At the r2SCAN level, Pt3Ni4 in C2/m shows a mean distance from the Pt site to its 12 nearest neighbours of 2.634 Å.
At the PBEsol level, Pt2Cu4Al in C2/m shows a mean distance from the Pt site to its 12 nearest neighbours of 2.669 Å.
According to PBEsol, monoclinic Co2Pt3 in C2/m has a mean distance from the Pt site to its 12 nearest neighbours of 2.675 Å.
According to PBEsol, Co2Cu3Pt3 in Pm has a mean distance from the Pt site to its 12 nearest neighbours of 2.638 Å.